Simulation summary

LiZn2ScS4 (P-3m1), (0001) surface by r2SCAN+rVV10 => ionization potential 4.34 eV
Fe₇Al (Pm-3, No. 200) by r2SCAN meta-GGA => magnetic moment per atom 2.25 Bohr magnetons per atom
HgZnAs2 (P42/m) by r2SCAN meta-GGA => formation energy from the elements -0.04 eV per atom
MgMnSn (F-43m, No. 216) by r2SCAN meta-GGA => formation energy from the elements -0.06 eV per atom
BiMoS₃ (P6₃mc, No. 186) by r2SCAN+rVV10 => average volume per atom 21.1 Å³/atom
WFe₄SiB₂ (I4/mcm, No. 140) by r2SCAN meta-GGA => maximum local magnetic moment 2.30 μB, saturation magnetisation μ_0M_s 0.00 T, absolute value of the spin polarization at E_F 0.00 %, energy gain of the FM state over the most stable alternative spin configuration -67 meV per magnetic atom
LiNiN (P-6m2, No. 187), double counting: fixed, bands: pbesol, kelvin: 600 by PBEsol+DMFT at 600 K with a fixed double counting => magnetic-ion PDOS normalized to the total DOS at the poorer DMFT gap edge (0 when the gap is absent or determined by a wide band) 0.00 %
RbK3Na2Al2H12 (P-4m2) by r2SCAN meta-GGA => average volume per atom 13.3 Å³/atom
Ti₃VN₄ (Cmmm, No. 65) by r2SCAN meta-GGA => K_0 283 GPa
BaYGe₂ (P2₁/c, No. 14) by r2SCAN meta-GGA => formation energy from the elements -0.79 eV per atom
Hf2B (Cmcm) by r2SCAN meta-GGA => average volume per atom 16.1 Å³/atom
AgMn₂AlTe₄ (I-4, No. 82) by r2SCAN+rVV10 => formation energy from the elements -0.46 eV per atom
Ba₄HfIr₂O₁₂ (R-3m, No. 166), (0001) surface by r2SCAN meta-GGA => surface energy γ 0.48 J/m2
LiBa₂Ti₅O₁₃ (Cm, No. 8) by r2SCAN+U (remark: the magnetic order is undecided) => magnetic moment per atom 0.05 Bohr magnetons per atom
MgV₂(BO₃)₂ (Pnnm, No. 58) by r2SCAN+U => maximum local magnetic moment 2.24 μB, saturation magnetisation μ_0M_s 0.00 T, energy gain of the FM state over the most stable alternative spin configuration -63 meV per magnetic atom
Ta₂NO₇ (P-1, No. 2) by r2SCAN+rVV10 => ρ 6.56 g/cm³, formation energy with respect to competing phases 37 meV atom⁻¹, E_coh per atom 6.37 eV per atom
YPd₄Au₇ (P-1, No. 2) by r2SCAN meta-GGA => average volume per atom 17.2 Å³/atom
SrHfS₄ (C2/m, No. 12) by r2SCAN+rVV10 => formation energy from the elements -1.62 eV per atom
FePd₂Au (P4/mmm, No. 123) by r2SCAN meta-GGA => average volume per atom 15.1 Å³/atom
ZrTiVMnGe₂ (Pmc2₁, No. 26), double counting: fixed, bands: pbesol, kelvin: 600 by PBEsol+DMFT at 600 K with a fixed double counting => magnetic-ion PDOS normalized to the total DOS at the poorer DMFT gap edge (0 when the gap is absent or determined by a wide band) 0.00 %
Co(H2PO2)Cl·H2O (Pbca) by r2SCAN+U+rVV10 => formation energy from the elements -1.16 eV per atom
Li₃Mo₄O₅N₃ (C2/m, No. 12) by r2SCANh => theoretical minimum vertical gap between the valence and conduction bands 1.90 eV, ρ 6.00 g/cm³, formation energy with respect to competing phases -4 meV atom⁻¹
NiVTe2 (Pmna) by r2SCAN+rVV10 => K_0 38 GPa
NaCoH₄ (Cmcm, No. 63) by r2SCAN meta-GGA (remark: the crystal is unstable) => mean reaction energy for full H₂ release 0.24 eV per molecule